Calculated properties

## NaAlVF6 in P-31c
r2SCAN+U results
DOS effective mass m_d* of the conduction band: 0.59 m₀
effective density of states for electrons at T = 300 K: 1.1e+19 cm^-3
energy separation to the next conduction band of the same spin: 0.67 eV
valence-band separation E_v1 − E_v2 within the VBM spin channel: 0.00 eV

## GdNiAl₄ in Cmcm, no. 63
DFT (r2SCAN) results
nearest-neighbour bond length d(Ni–Al): 2.29 Å
NN Al–Al separation: 2.59 Å
nearest-neighbour bond length d(Gd–Al): 3.00 Å

## V₂Rh₃In in P4/mmm, no. 123
DFT (r2SCAN) results
remark: metallic, and in good metals electrons carry most of the heat
Pugh ratio (K/G): 2.22
longitudinal elastic wave velocity (v_l): 5.73 km/s
transverse elastic wave velocity v_t: 3.04 km/s
mean sound velocity v_m: 3.39 km/s
Debye temperature: 413 K
theoretical minimum κ_L: 1.1 W/m·K

## GdCoAl₄Si₂ in P4/mmm, no. 123
DFT (r2SCAN) results
principal component of the electric field gradient at the silicon site: 0.95 ×10²¹ V/m²
Si-site field-gradient asymmetry parameter: 0.08

## CsGe₂Cl₅ in I4/mcm, no. 140
r2SCAN+rVV10 results
basal-plane hole effective mass: 3.4 m₀
hole eff. mass (c direction): 18 m₀

## Sr3MgCoO6 in C2/c
r2SCAN+U results
principal component of the electric field gradient at the magnesium site: -1.72 ×10²¹ V/m²
Mg-site field-gradient asymmetry parameter: 0.06
Mg quadrupolar coupling magnitude: 8.30 MHz
highest pure quadrupole resonance frequency of magnesium: 2.49 MHz
principal component of the electric field gradient at the cobalt site: 13.0 ×10²¹ V/m²
Co-site field-gradient asymmetry parameter: 0.97

## Ba₂AgGa₃Al₄ in P4̄m2, no. 115
DFT (r2SCAN) results
ΔE_f: -0.38 eV/atom

## Sc3PdAuIn3 in P-6
DFT (r2SCAN) results
ε_2 at 0.5 eV excluding the intraband (Drude) term: 51
ε_2 at 0.75 eV excluding the intraband (Drude) term: 45
ε_2 at 1 eV excluding the intraband (Drude) term: 41
ε_2 at 1.25 eV excluding the intraband (Drude) term: 35
ε_2 at 1.5 eV excluding the intraband (Drude) term: 27
ε_2 at 2 eV excluding the intraband (Drude) term: 17

## BaGa₂Ge₂ in P3̄m1, no. 164
DFT (r2SCAN) results
CIE 1976 lightness: 73
CIE 1976 a* coordinate: -1
CIELAB b* (+ yellow, − blue): -8
chroma (C*_ab): 8

## Ca₃CoRhO₆ in P1̄, no. 2
r2SCAN+U results
mean net atomic charge of Ca from Bader analysis: 1.59 e
mean net atomic charge of Co from Bader analysis: 1.34 e
mean net atomic charge of Rh from Bader analysis: 1.48 e
mean net atomic charge of O from Bader analysis: -1.26 e

## Bi₃BO₆ in Pnma, no. 62
r2SCAN shifted to the HSE06 gap+SOC results
index of refraction along a at a wavelength of 589 nm: 2.47
index of refraction for b-polarized light (589 nm): 2.58
refractive index n_c at 589 nm: 2.45

## CaPdIn4 in Pmma
DFT (r2SCAN) results
average volume per atom: 23.7 Å^3/atom

## Rh₂Al in Cmcm, no. 63
DFT (r2SCAN) results
elastic constant C11: 334 GPa
elastic constant C12: 179 GPa
elastic constant C13: 158 GPa
elastic constant C22: 350 GPa
elastic constant C23: 138 GPa
elastic constant C33: 398 GPa

## Ta₂MoCo₉ in P4/mmm, no. 123
DFT (r2SCAN) results
ΔE_f: 0.01 eV/atom

## Ni₂HTeO₆ in P1, no. 1
r2SCAN+U results
maximum spin moment within an atomic sphere: 1.67 Bohr magnetons

## SnMoF₆ in P1̄, no. 2
r2SCAN+U results
antiferromagnetic transition temperature: 2.7 K
magnetic ordering temperature in the mean-field approximation: 3.4 K
Weiss constant θ: 0.65 K
magnon bandwidth: 1.2 meV
maximum spin wave speed c_max: 0.40 km/s
magnon velocity (minimum): 0.23 km/s

## Sr₃Fe₂Cu₂As₄ in P2/c, no. 13
DFT (r2SCAN) results
D(E_F): 0.17 per eV per atom

## La3RuSn in Pm
DFT (r2SCAN) results
D(E_F): 0.66 per eV per atom

## La2CuAsS5 in Cmc21
DFT (r2SCAN) results
energy separation ΔE to the next valence band: 0.50 eV

## Pd₅Sn₂ in Cccm, no. 66
DFT (r2SCAN) results
mean Bader basin volume V_Bader of Pd: 16.9 Å^3
mean Bader basin volume V_Bader of Sn: 16.5 Å^3

## PtSnSb in P2/m
DFT (r2SCAN) results
nearest-neighbour bond length d(Pt–Sb): 2.65 Å
nearest-neighbour bond length d(Pt–Sn): 2.69 Å

## thiospinel CuTi₂S₄ in Fd3̄m, no. 227
DFT (r2SCAN) results
shear modulus μ: 40.8 GPa
Young's modulus: 108 GPa
ν: 0.32
crystallographic density D_x: 3.84 g/cm^3
K: 99.7 GPa
universal anisotropy: 0.11

## CeS₂Cl₂ in C2/m, no. 12
r2SCAN+rVV10 results
DOS effective mass m_d* of the conduction band: 30 m₀
effective density of states for electrons at T = 300 K: 4.1e+21 cm^-3
ΔE to next CB: 0.06 eV
hole eff. mass: 3.3 m₀
intralayer hole effective mass: 6.8 m₀
density of states effective mass of holes: 12 m₀

## Ni₃AsSe in Pmc2₁, no. 26
DFT (r2SCAN) results
remark: elastically unstable
elastic constant C11: 175 GPa
elastic constant C12: 113 GPa
elastic constant C13: 81.2 GPa
elastic constant C22: 196 GPa
elastic constant C23: 88.9 GPa
elastic constant C33: 153 GPa